First-principles data

compound, theory, minimum optical phonon frequency ω_min at the Γ point (imaginary modes negative) [1/cm], one-third of the trace of the high-frequency dielectric tensor, polarization-averaged long-wavelength refractive index, observed
cotunnite-type PbF2, PBEsol, 22.70, 3.703, 1.924, "refractive index 1.847 (at 589 nm, cation coordination 9, mean if anisotropic); PbF2 (phase not stated): electronic permittivity 3.08"